We ran HSE06 on r2SCAN geometries on an In atom (bonded to 5 O; to 6 O without the defect; 2.58 Å from the defect) at an O vacancy (charge +2; the missing O was bonded to 1 In and 3 Zn; nearest metals Zn at 1.9 Å, Zn at 2.1 Å, In at 2.6 Å, Zn at 2.9 Å and Ga at 3.3 Å) in amorphous InGaZnO4 (cooled at 270 K/ps) (remark: such values missed their lab check, which had only other elements; a learned potential made the glass; includes a lasting rearrangement of the glass) and found that its ¹¹⁵In NQCC (C_Q) is 195 MHz.